Computed values

| compound | symmetry | theory | net magnetic moment [μB/atom] |
|---|---|---|---|
| SrAs₂S₄ | P1, no. 1 | r2SCAN meta-GGA | 0.00 |